DD-PBE0 on HSE06 geometries run on cubic diamond (C), substitutional molybdenum dopant (Mo(C)), charge 0, spin 1, about Td symmetry, nucleus: C with 4 C at 1.54 Å, 3.57 Å from the atom with the most spin, mean of 6 alike finished: ¹³C isotropic hyperfine parameter a_iso = 0.02 MHz, dipolar ¹³C hyperfine coupling constant T (A∥ = a_iso + 2T) = 0.45 MHz, Voronoi spin population of the atom = 0.000 electrons
HSE06 run on 4H-SiC (No. 186), niobium atom occupying a silicon lattice site (Nb(Si)), 4H polytype, charge -1, spin 1, on the quasi-cubic site of Si, about C3v symmetry, nucleus: C with 4 Si at 1.88 Å, 4.24 Å from the atom with the most spin, mean of 6 alike finished: ¹³C isotropic hyperfine parameter a_iso = 4.55 MHz, dipolar ¹³C hyperfine coupling constant T (A∥ = a_iso + 2T) = 0.43 MHz, Voronoi spin population of the atom = 0.008 electrons, site-projected net spin of s character (PAW sphere) = 0.001 electrons, spin-up minus spin-down p occupation in the atom's PAW sphere = 0.003 electrons